CsScP$_{2}$Se$_{2}$S$_{5}$ (C2)
functional: r2SCAN+rVV10
nearest-neighbour P–S distance: 2.02 angstrom
nearest-neighbour P–Se distance: 2.17 angstrom
nearest-neighbour Sc–S distance: 2.57 angstrom
nearest-neighbour Cs–S distance: 3.56 angstrom

LiCmW2O8 (P-1)
functional: r2SCAN
nearest-neighbour W–O distance: 1.75 angstrom
nearest-neighbour Li–O distance: 1.92 angstrom
Cm–O nearest-neighbor distance: 2.39 angstrom

CuScSnS$_{4}$ (Imma)
functional: r2SCAN
nearest-neighbour Cu–S distance: 2.30 angstrom
nearest-neighbour Sc–S distance: 2.57 angstrom
nearest-neighbour Sn–S distance: 2.57 angstrom

Fr$_{2}$TlVF$_{6}$ (R$\bar{3}$m)
functional: r2SCAN+U
nearest-neighbour V–F distance: 1.95 angstrom
nearest-neighbour Tl–F distance: 2.70 angstrom
nearest-neighbour Fr–F distance: 3.30 angstrom

MgPd15Sb4 (P4/mmm)
functional: r2SCAN
nearest-neighbour Pd–Sb distance: 2.73 angstrom
nearest-neighbour Mg–Pd distance: 2.80 angstrom
nearest-neighbour Pd–Pd distance: 2.80 angstrom

IrI2Br (C2/m)
functional: r2SCAN+rVV10
nearest-neighbour Ir–Br distance: 2.53 angstrom
nearest-neighbour Ir–I distance: 2.64 angstrom

YHfCu (Cmcm)
functional: r2SCAN
nearest-neighbour Hf–Cu distance: 2.67 angstrom
nearest-neighbour Y–Cu distance: 3.00 angstrom

CaZrO3 (Pbam)
functional: r2SCAN
nearest-neighbour Zr–O distance: 2.07 angstrom
nearest-neighbour Ca–O distance: 2.32 angstrom